CsAgF2 (R-3m) was studied in LDA, where its heat of formation equals -1.8 eV atom⁻¹.
Within r²SCAN, CaScCu₂Ga₂ (P-3m1, No. 164) (remark: without LO-TO splitting) is found to have a highest Γ-point phonon frequency of 249 1/cm.
Within HISS, TlBiSe₂ (R3m, No. 160) is found to have a theoretical band gap E_g of 0.9 eV.
Within PBEsol, Rb₆Au₄BrCl (I4/mmm, No. 139) is found to have an elastic stiffness c13 of 11.05 GPa, an elastic stiffness c33 of 30.36 GPa, an elastic stiffness c44 of 9.46 GPa, a Poisson's ratio from the Hill-averaged bulk and shear moduli of 0.264, a longitudinal sound velocity v_l (polycrystalline) of 2.207 km/s and an isotropic aggregate V_S of 1.249 km/s.